Relaxed structures from a DFT study of interstitial Li at the Ga core of the 30° Shockley partial in GaP (F-43m)

They can include metastable forms and reference structures, such as a clean host or a free molecule. Learned potentials proposed many of the starting structures, and made any amorphous part.

The defect in the dipole's cell (Ga288LiP288, net moment 1 μB), relaxed in r2SCAN:
577
Lattice="20.6184 -18.908 0.9328 19.5518 18.908 -0.8187 0 0 15.4207" pbc="T T T"
P 12.016 9.043 -0.348
Ga 27.622 9.844 -0.272
P 16.532 5.894 -0.178
Ga 25.437 6.681 -0.195
P 18.741 9.034 -0.156
P 25.412 9.035 -0.198
Ga 14.262 9.817 -0.225
P 14.29 12.186 -0.199
Ga 16.586 3.534 -0.115
Ga 23.279 3.535 -0.093
P 23.221 5.891 -0.145
Ga 18.761 6.674 -0.145
Ga 20.969 9.819 -0.149
P 20.976 12.179 -0.114
Ga 16.534 12.966 -0.124
Ga 23.199 12.97 -0.139
P 23.233 15.328 -0.066
Ga 14.573 0.382 0.047
P 16.597 15.328 -0.038
Ga 18.842 16.132 -0.013
P 12.405 -0.422 0.098
Ga 25.816 -2.755 0.233
Ga 12.456 -2.781 0.266
P 30.431 -3.435 0.38
Ga 10.313 -6.01 0.456
Ga 30.413 -5.851 0.469
P 10.309 -3.7 0.46
P 8.072 -6.726 0.578
Ga 5.893 -2.764 0.702
Ga 32.738 -2.738 0.839
P 5.974 -0.396 0.864
Ga 3.811 0.407 0.932
P 39.639 -0.407 1.067
Ga 37.443 0.401 1.124
P 32.883 -0.363 1.234
P 4.066 2.766 1.161
Ga 6.338 3.529 1.229
P 6.388 5.899 1.322
Ga 33.171 3.614 1.443
P 33.204 5.958 1.478
Ga 8.643 6.653 1.494
P 10.974 2.689 1.622
P 30.957 2.895 1.612
Ga 28.757 6.737 1.613
P 28.744 9.079 1.633
Ga 10.894 9.854 1.553
Ga 13.198 3.519 1.725
P 13.159 5.886 1.654
P 26.558 5.906 1.723
Ga 15.396 6.671 1.735
P 15.386 9.036 1.715
Ga 24.299 9.816 1.739
P 17.719 2.745 1.835
P 24.401 2.749 1.837
Ga 19.94 3.529 1.846
Ga 26.605 3.549 1.777
P 19.882 5.888 1.79
Ga 22.104 6.673 1.783
P 22.079 9.03 1.775
Ga 17.622 9.818 1.769
P 17.64 12.18 1.805
P 24.295 12.169 1.772
Ga 19.873 12.97 1.823
P 9.147 -0.591 1.859
P 28.908 -0.386 1.866
Ga 24.521 0.393 1.939
P 19.924 15.331 1.906
Ga 22.155 16.134 1.887
P 15.64 -0.4 2.018
P 22.317 -0.405 1.969
Ga 11.239 0.35 1.994
Ga 17.848 0.389 1.981
P 18.013 -16.141 2.124
Ga 20.241 -15.344 2.093
P 20.23 -3.545 2.103
Ga 15.763 -2.757 2.125
Ga 22.451 -2.762 2.107
P 20.299 -12.983 2.166
Ga 15.869 -12.177 2.222
Ga 22.533 -12.199 2.177
P 15.869 -9.823 2.244
P 22.552 -9.835 2.202
Ga 24.789 -9.056 2.246
Ga 18.09 -9.042 2.202
P 18.067 -6.685 2.184
P 24.78 -6.691 2.218
Ga 20.289 -5.903 2.17
P 13.558 -3.553 2.205
P 26.974 -3.537 2.196
Ga 29.203 -2.72 2.246
Ga 13.607 -5.909 2.257
Ga 27.015 -5.903 2.288
Ga 30.952 0.668 2.343
P 29.28 -9.868 2.389
Ga 11.419 -9.065 2.369
P 11.402 -6.72 2.394
P 31.534 -6.666 2.439
Ga 9.178 -2.847 2.36
Ga 6.958 -5.952 2.522
P 6.971 -3.61 2.585
Ga 33.79 -5.926 2.653
P 33.85 -3.56 2.754
Ga 36.116 -2.78 2.831
Ga 7.24 0.376 2.771
P 2.74 -0.405 2.861
Ga 0.545 0.402 2.918
P 36.329 -0.418 3.03
Ga 34.152 0.389 3.167
P 7.483 2.721 3.163
P 34.248 2.768 3.332
Ga 32.1 6.729 3.426
Ga 9.766 3.439 3.471
P 9.772 5.834 3.456
P 29.859 6.027 3.541
P 12.015 9.042 3.508
Ga 29.884 3.709 3.553
Ga 12.009 6.658 3.555
Ga 14.258 9.82 3.631
Ga 27.632 9.838 3.581
P 14.347 2.736 3.695
P 27.728 2.766 3.694
Ga 16.58 3.525 3.743
P 16.526 5.886 3.678
P 23.227 5.892 3.708
Ga 18.757 6.67 3.711
Ga 25.443 6.686 3.657
P 18.74 9.031 3.698
P 25.417 9.04 3.656
Ga 20.968 9.818 3.706
P 14.281 12.19 3.661
P 20.979 12.179 3.741
Ga 16.525 12.967 3.734
Ga 23.205 12.971 3.715
Ga 27.8 0.391 3.825
P 21.071 2.744 3.782
Ga 23.282 3.534 3.76
P 16.58 15.331 3.827
P 23.25 15.333 3.791
Ga 18.821 16.13 3.846
P 18.999 -0.403 3.901
P 25.612 -0.405 3.893
Ga 14.478 0.382 3.928
Ga 21.201 0.387 3.886
P 21.335 -16.138 4.015
Ga 23.578 -15.345 4.025
P 16.897 -3.548 4.047
Ga 19.108 -2.759 4.02
P 12.251 -0.418 4.021
Ga 16.913 -15.343 4.069
P 16.965 -12.981 4.134
P 23.643 -12.982 4.108
Ga 19.189 -12.194 4.101
P 19.202 -9.832 4.126
Ga 21.43 -9.05 4.126
P 21.413 -6.689 4.105
Ga 16.952 -5.905 4.112
Ga 23.643 -5.91 4.13
P 23.588 -3.55 4.055
Ga 12.436 -2.771 4.132
Ga 25.814 -2.757 4.091
Ga 25.888 -12.205 4.17
P 25.917 -9.835 4.187
Ga 14.76 -9.046 4.182
P 14.738 -6.694 4.168
P 28.172 -6.67 4.24
P 30.441 -3.448 4.239
P 12.547 -9.841 4.265
Ga 28.161 -9.053 4.29
Ga 10.271 -5.913 4.325
Ga 30.412 -5.842 4.331
P 10.231 -3.543 4.342
P 8.065 -6.722 4.432
Ga 5.928 -2.788 4.552
Ga 32.729 -2.74 4.677
P 6.117 -0.42 4.7
Ga 3.903 0.398 4.781
Ga 31.008 0.631 4.806
P 39.579 -0.407 4.933
Ga 37.383 0.4 5.005
P 4.08 2.763 5.012
P 33.055 -0.416 5.091
Ga 6.342 3.536 5.074
P 6.39 5.903 5.172
Ga 33.188 3.619 5.287
P 33.211 5.961 5.334
Ga 8.643 6.657 5.345
P 30.987 2.886 5.435
Ga 10.893 9.855 5.409
P 10.937 2.667 5.495
P 13.147 5.871 5.512
Ga 28.752 6.743 5.493
P 28.743 9.082 5.498
Ga 13.186 3.498 5.588
Ga 26.6 3.55 5.612
P 19.885 5.888 5.644
P 26.555 5.908 5.578
Ga 15.389 6.662 5.59
Ga 22.107 6.671 5.635
P 15.382 9.029 5.568
P 22.079 9.028 5.629
Ga 17.619 9.812 5.622
Ga 24.299 9.811 5.594
P 24.291 12.164 5.63
P 29.052 -0.348 5.726
P 17.728 2.745 5.686
P 24.397 2.748 5.692
Ga 19.947 3.53 5.699
P 17.639 12.175 5.657
Ga 19.871 12.967 5.675
Ga 22.148 16.135 5.733
P 15.682 -0.408 5.824
P 22.305 -0.406 5.834
Ga 17.879 0.39 5.808
Ga 24.503 0.391 5.809
P 19.921 15.329 5.754
P 17.998 -16.14 5.984
Ga 20.228 -15.342 5.951
P 20.294 -12.981 6.023
Ga 22.527 -12.193 6.033
P 18.068 -6.686 6.042
Ga 20.289 -5.904 6.027
P 13.58 -3.571 6.035
P 20.231 -3.546 5.961
P 26.992 -3.521 6.048
Ga 15.781 -2.765 5.967
Ga 22.45 -2.763 5.963
Ga 11.171 0.351 6.011
Ga 15.874 -12.175 6.077
P 15.872 -9.822 6.102
P 22.551 -9.83 6.058
Ga 24.789 -9.05 6.103
Ga 18.092 -9.042 6.059
P 24.785 -6.684 6.073
Ga 13.62 -5.926 6.1
Ga 27.022 -5.891 6.141
Ga 29.228 -2.688 6.087
P 29.28 -9.866 6.243
Ga 11.424 -9.083 6.199
P 11.416 -6.743 6.197
P 31.531 -6.668 6.296
Ga 6.955 -5.97 6.383
Ga 9.163 -2.894 6.372
Ga 33.782 -5.916 6.516
P 6.951 -3.626 6.465
P 33.828 -3.55 6.617
Ga 36.091 -2.769 6.697
P 2.736 -0.402 6.675
Ga 0.542 0.404 6.741
Ga 7.07 0.401 6.712
P 36.269 -0.404 6.928
P 7.457 2.734 7.022
P 9.153 -0.601 7.057
Ga 34.07 0.426 7.06
P 34.238 2.788 7.198
Ga 9.756 3.455 7.342
P 9.764 5.843 7.312
Ga 32.093 6.726 7.282
Ga 29.885 3.607 7.39
P 29.873 5.958 7.389
Ga 12.007 6.659 7.411
P 12.014 9.041 7.362
Ga 27.623 9.834 7.438
P 14.372 2.738 7.546
P 27.706 2.778 7.541
P 16.533 5.894 7.531
Ga 25.438 6.678 7.514
P 25.412 9.032 7.512
Ga 14.259 9.817 7.485
P 14.286 12.186 7.512
Ga 27.862 0.428 7.614
P 21.07 2.743 7.639
Ga 16.595 3.536 7.594
Ga 23.283 3.533 7.615
P 23.222 5.89 7.564
Ga 18.763 6.673 7.564
P 18.74 9.032 7.553
Ga 20.968 9.816 7.561
P 20.971 12.175 7.596
Ga 16.529 12.966 7.586
Ga 23.193 12.961 7.571
P 23.213 15.319 7.645
P 25.659 -0.394 7.726
Ga 14.625 0.391 7.75
Ga 21.186 0.385 7.748
P 16.589 15.328 7.672
Ga 18.831 16.131 7.699
P 12.47 -0.447 7.821
P 18.979 -0.401 7.764
P 21.335 -16.138 7.864
Ga 16.907 -15.34 7.932
Ga 23.578 -15.343 7.874
P 16.891 -3.547 7.907
P 23.594 -3.545 7.909
Ga 19.104 -2.758 7.876
Ga 25.82 -2.749 7.935
P 16.963 -12.979 7.993
P 23.642 -12.981 7.958
Ga 19.188 -12.193 7.959
Ga 25.888 -12.21 8.025
P 19.203 -9.832 7.983
P 25.915 -9.839 8.043
Ga 14.753 -9.049 8.039
Ga 21.431 -9.048 7.983
P 14.731 -6.695 8.028
P 21.416 -6.687 7.961
Ga 16.947 -5.905 7.969
Ga 23.646 -5.906 7.984
Ga 12.495 -2.813 7.978
P 12.534 -9.833 8.124
Ga 28.158 -9.054 8.144
P 28.167 -6.672 8.095
P 30.426 -3.453 8.095
Ga 10.321 -6.061 8.161
Ga 30.406 -5.843 8.186
P 10.348 -3.748 8.165
P 8.072 -6.737 8.287
Ga 5.869 -2.791 8.409
Ga 32.693 -2.71 8.538
P 5.905 -0.415 8.563
Ga 3.756 0.421 8.651
P 39.622 -0.408 8.782
Ga 37.428 0.398 8.838
P 32.873 -0.362 8.946
P 4.058 2.772 8.873
Ga 6.334 3.535 8.943
P 6.385 5.901 9.034
Ga 33.169 3.608 9.157
P 33.203 5.953 9.193
Ga 8.64 6.657 9.206
P 9.215 -0.607 9.33
P 10.986 2.695 9.326
P 30.953 2.895 9.321
Ga 28.757 6.737 9.324
P 28.745 9.078 9.346
Ga 10.894 9.852 9.264
Ga 13.213 3.525 9.436
P 13.162 5.889 9.363
P 26.558 5.908 9.434
Ga 15.399 6.673 9.445
P 15.387 9.037 9.424
Ga 24.302 9.816 9.449
P 17.726 2.747 9.544
P 24.402 2.749 9.548
Ga 26.605 3.55 9.481
P 19.885 5.889 9.5
Ga 22.107 6.674 9.492
P 22.081 9.031 9.484
Ga 17.623 9.818 9.479
P 17.639 12.18 9.514
P 24.298 12.171 9.48
Ga 19.871 12.968 9.534
P 28.887 -0.395 9.579
Ga 24.528 0.392 9.643
Ga 19.946 3.531 9.555
P 19.918 15.329 9.615
Ga 22.146 16.13 9.6
P 15.67 -0.403 9.721
P 22.322 -0.404 9.682
Ga 11.313 0.367 9.676
Ga 17.871 0.391 9.688
P 18.007 -16.142 9.837
Ga 20.233 -15.343 9.806
P 20.232 -3.545 9.815
Ga 15.782 -2.761 9.834
Ga 22.452 -2.761 9.815
P 20.295 -12.982 9.878
Ga 15.867 -12.179 9.935
Ga 22.528 -12.197 9.89
P 22.549 -9.835 9.914
Ga 18.09 -9.043 9.914
P 18.068 -6.686 9.897
P 24.776 -6.691 9.929
Ga 20.29 -5.903 9.881
P 13.582 -3.568 9.918
P 26.969 -3.539 9.904
Ga 29.197 -2.719 9.939
Ga 30.937 0.631 9.902
P 15.87 -9.825 9.957
Ga 24.785 -9.056 9.958
Ga 13.619 -5.924 9.966
Ga 27.011 -5.904 9.996
Ga 9.199 -2.896 10.019
P 29.279 -9.867 10.098
Ga 11.425 -9.081 10.079
P 11.415 -6.739 10.101
P 31.534 -6.672 10.147
Ga 6.963 -5.955 10.23
P 6.978 -3.607 10.284
Ga 33.786 -5.919 10.361
P 33.839 -3.553 10.447
Ga 7.215 0.379 10.372
Ga 36.107 -2.781 10.541
P 2.715 -0.408 10.575
Ga 0.526 0.404 10.631
P 36.328 -0.421 10.751
Ga 34.14 0.365 10.848
P 7.505 2.705 10.856
P 34.246 2.752 11.044
Ga 32.1 6.729 11.139
Ga 9.788 3.445 11.187
P 9.775 5.838 11.162
P 12.016 9.042 11.218
Ga 29.886 3.709 11.259
P 29.859 6.027 11.253
Ga 12.013 6.66 11.267
Ga 14.26 9.821 11.34
Ga 27.633 9.842 11.292
P 14.357 2.742 11.404
P 27.725 2.776 11.405
P 16.53 5.89 11.388
P 23.228 5.893 11.419
Ga 18.761 6.673 11.421
Ga 25.443 6.689 11.367
P 18.743 9.033 11.408
P 25.418 9.043 11.367
Ga 20.971 9.82 11.416
P 14.283 12.191 11.367
P 20.983 12.181 11.45
Ga 16.527 12.966 11.444
Ga 23.209 12.973 11.425
Ga 27.783 0.406 11.49
P 21.071 2.745 11.493
Ga 16.588 3.529 11.452
Ga 23.282 3.536 11.468
P 16.582 15.328 11.534
P 23.257 15.334 11.494
P 18.999 -0.401 11.618
P 25.606 -0.404 11.612
Ga 14.502 0.388 11.615
Ga 21.202 0.388 11.598
Ga 18.823 16.13 11.558
P 21.331 -16.138 11.726
Ga 23.575 -15.343 11.74
Ga 19.11 -2.758 11.733
P 12.287 -0.421 11.684
Ga 16.906 -15.347 11.781
P 16.962 -12.984 11.847
P 23.641 -12.981 11.819
Ga 19.186 -12.195 11.814
P 19.199 -9.833 11.84
Ga 21.428 -9.05 11.838
P 21.41 -6.689 11.818
Ga 16.952 -5.904 11.825
Ga 23.64 -5.911 11.841
P 23.582 -3.55 11.767
P 16.899 -3.547 11.764
Ga 12.445 -2.776 11.829
Ga 25.806 -2.758 11.791
Ga 25.887 -12.207 11.885
P 25.915 -9.837 11.898
Ga 14.76 -9.046 11.896
P 14.738 -6.694 11.885
P 28.169 -6.673 11.948
P 30.44 -3.454 11.937
P 12.547 -9.84 11.983
Ga 28.16 -9.055 12.001
Ga 10.276 -5.915 12.014
Ga 30.41 -5.848 12.036
P 10.241 -3.546 12.013
P 8.068 -6.717 12.143
Ga 5.937 -2.781 12.259
Ga 32.732 -2.747 12.378
P 6.148 -0.415 12.356
Ga 31.001 0.645 12.375
Ga 3.923 0.395 12.462
P 39.582 -0.409 12.652
Ga 37.389 0.4 12.715
P 4.089 2.759 12.717
P 33.035 -0.418 12.806
Ga 6.356 3.518 12.785
P 6.397 5.892 12.877
Ga 33.186 3.612 12.99
P 33.208 5.957 13.047
P 30.984 2.871 13.14
Ga 8.647 6.653 13.058
Ga 10.895 9.852 13.12
P 10.959 2.689 13.192
P 13.156 5.881 13.222
Ga 28.753 6.746 13.204
P 28.742 9.086 13.21
Ga 13.196 3.511 13.299
Ga 26.594 3.556 13.321
P 26.554 5.912 13.29
Ga 15.395 6.669 13.3
Ga 22.107 6.673 13.346
P 15.386 9.034 13.278
P 22.08 9.03 13.34
Ga 17.624 9.816 13.333
Ga 24.3 9.816 13.305
P 24.296 12.169 13.34
P 29.034 -0.353 13.424
P 17.725 2.747 13.398
P 24.393 2.75 13.404
Ga 19.945 3.531 13.41
P 19.885 5.889 13.355
P 17.644 12.178 13.367
Ga 19.876 12.97 13.386
Ga 22.163 16.137 13.443
P 15.662 -0.402 13.54
P 22.297 -0.406 13.55
Ga 17.864 0.39 13.521
Ga 24.493 0.394 13.52
P 19.931 15.331 13.462
Ga 11.151 0.356 13.614
P 17.999 -16.141 13.694
Ga 20.229 -15.343 13.663
P 20.294 -12.982 13.734
Ga 22.527 -12.194 13.746
Ga 20.287 -5.904 13.739
P 20.227 -3.546 13.676
Ga 15.769 -2.759 13.678
Ga 22.447 -2.763 13.676
Ga 15.871 -12.176 13.788
P 15.869 -9.823 13.816
P 22.55 -9.831 13.769
Ga 24.788 -9.054 13.814
Ga 18.09 -9.042 13.772
P 18.065 -6.685 13.756
P 24.781 -6.687 13.784
Ga 13.612 -5.914 13.811
Ga 27.019 -5.902 13.849
P 13.566 -3.559 13.752
P 26.97 -3.533 13.756
Ga 29.192 -2.718 13.761
Ga 11.419 -9.066 13.911
P 11.405 -6.722 13.91
P 29.282 -9.869 13.952
P 31.535 -6.668 14.001
Ga 9.172 -2.85 14.03
Ga 6.958 -5.953 14.095
Ga 33.789 -5.923 14.224
P 6.964 -3.612 14.17
P 33.838 -3.555 14.32
Ga 36.102 -2.774 14.405
P 2.769 -0.401 14.375
Ga 0.569 0.402 14.447
Ga 7.137 0.386 14.386
P 9.216 -0.581 14.492
P 36.281 -0.409 14.638
P 7.47 2.727 14.732
Ga 34.092 0.43 14.756
P 34.239 2.79 14.906
Ga 9.764 3.444 15.049
P 9.77 5.838 15.022
Ga 32.091 6.733 14.99
Ga 29.885 3.6 15.096
P 29.874 5.953 15.099
Ga 12.008 6.66 15.122
Li 30.789 -0.527 15.222
Ga 27.826 0.434 15.327
P 14.365 2.737 15.259
P 27.701 2.781 15.25
P 25.642 -0.402 15.44
P 21.066 2.743 15.351
P 18.963 -0.4 15.478
Ga 21.173 0.386 15.461
P 21.344 -16.139 15.572
Ga 16.911 -15.339 15.641
Ga 23.588 -15.348 15.584
P 16.879 -3.542 15.619
P 23.59 -3.547 15.621
Ga 19.094 -2.757 15.589
P 16.964 -12.979 15.703
P 23.648 -12.984 15.666
Ga 19.189 -12.193 15.67
Ga 25.895 -12.215 15.732
P 19.203 -9.832 15.694
Ga 21.431 -9.049 15.694
P 14.721 -6.687 15.74
P 21.415 -6.688 15.672
Ga 16.939 -5.9 15.681
Ga 23.645 -5.909 15.696
P 12.528 -9.824 15.835
P 25.919 -9.841 15.751
Ga 14.748 -9.042 15.75
P 28.17 -6.669 15.806
Ga 28.163 -9.056 15.855
